Calculated properties

Task: estimate the rVV10 result for a sheet of Mg2NiBr6 (C2/m) (2 layers).
Answer: electron effective mass m* 1.99 m_e

Q: What does SevenNet-l3i5 (machine-learned potential) give for MgNaRbO2 (C2/c) (remark: without LO-TO splitting)?
A: The highest optical phonon frequency at Γ is 537 cm⁻¹.

Q: What does SCAN+rVV10 give for AlWO4 (Cmmm) (remark: doubtful: it includes the strain energy of another functional's geometry)?
A: The ΔEf is -2.73 eV/atom.

Task: estimate the vdW-DF result for MoTiSe2Te2 (C2/m) (remark: doubtful: it includes the strain energy of another functional's geometry).
Answer: ΔEf -0.53 eV/atom